Calculated properties

PBEsol ΔSCF on r2SCAN+rVV10 geometries run on Ru(0001), with a quarter layer of O in hcp hollows (2×2), C atom (bonded to 2 H, O and C) of intact adsorbed BuOH, coverage 0.99 per nm² (remark: not checked against measurements) finished: core-level C 1s binding-energy shift (relative to C bonded to 2 H, O and C in gaseous BuOH, after adding the adsorbate-free surface's work function) = -0.71 eV
HSE06 on r2SCAN+rVV10 geometries run on free-standing HfO₂ slab (parent phase: monoclinic P21/c, orientation: (010), cation layers: 6), adsorbate-free (1 × 2) surface unit cell (remark: not checked against measurements; the k-mesh can miss a band edge) finished: E_ea relative to the bulk conduction-band edge (mean of both sides) = 3.37 eV